First-principles data

[r2SCAN meta-GGA] tetragonal CsAuBr3 perovskite (I4/mmm): E_form = -1.04 eV atom⁻¹
[r2SCAN meta-GGA] MnPt6Zn (Fm-3m): cell volume per atom = 14.9 Å3/atom
[r²SCAN+U] RbCoF4 (P-62m): mass per unit volume = 3.88 g cm⁻³, signed distance to the hull of all other phases (positive above) = 32 meV atom⁻¹
[r²SCAN+rVV10] KVWBr6 (R3): largest local moment = 2.60 μB, saturation magnetic polarisation Js = 0.00 T
[HSE06 hybrid DFT] MgBe2H6 (C2): calculated minimum direct band gap = 6.70 eV
[HSE06 hybrid DFT] KLaW2O8 (potassium lanthanum double tungstate) (I-4): magnetic moment = 0.00 μ_B/atom
[r2SCAN meta-GGA] LiCrSnO4 (Imma): E_form = -2.15 eV atom⁻¹
[HSE06 hybrid DFT] LuBiWO6 (P21): magnetic moment = 0.00 μ_B/atom
[DFT (PBE)] Ti2CrH6 (I4/mmm): magnetic moment = 0.00 μ_B/atom
[r²SCAN+rVV10] cubic tripotassium antimonide (Fm-3m): magnetic moment = 0.00 μ_B/atom
[r2SCAN meta-GGA] Sm3Y2CuBi3 (P63/mcm) (remark: 4f moments left out; the magnetic order is undecided): largest local moment = 0.34 μB, saturation magnetic polarisation Js = 0.10 T, modulus of the electron spin polarization P(EF) = 17 %, magnetic energy difference ΔE = E_other − EFM (lowest-energy other order) = 0.0 meV per magnetic atom
[r2SCAN meta-GGA] Zr2Al (I41/amd): cell volume per atom = 20.4 Å3/atom
[HSE06 hybrid DFT] K2BiScTe4 (P2/c): calculated minimum direct band gap = 2.37 eV, mass per unit volume = 5.01 g cm⁻³, signed distance to the hull of all other phases (positive above) = 4 meV atom⁻¹
[r2SCAN meta-GGA] Sc3Ga2Si (Cmcm): mass per unit volume = 4.33 g cm⁻³, signed distance to the hull of all other phases (positive above) = 0 meV atom⁻¹, cohesive energy Ec = 4.49 eV atom⁻¹, DOS(EF) = 0.71 per eV per atom
[r2SCAN meta-GGA] Hf2Ni2IrPt3 (Cmmm): magnetic moment = 0.06 μ_B/atom
[HSE06 hybrid DFT] PaO2Cl (Cmcm): calculated minimum direct band gap = 4.41 eV